r²SCAN on HSE06 geometries predicts that the nitrogen self-interstitial complexed with aluminum replacing gallium in hexagonal GaN (charge +1, spin 1, about Cs symmetry, nucleus: Ga with 4 N at 1.92 to 1.95 Å, 5.44 Å from the atom with the most spin, mean of 2 alike) (remark: the isotropic part lacks core polarization; in a test radical the isotropic part was over 25% off the all-electron value) has an isotropic hf interaction constant a of ⁶⁹Ga of 8.16 MHz and an axial hyperfine coupling constant b of ⁶⁹Ga (with A∥ = a + 2b) of 1.02 MHz.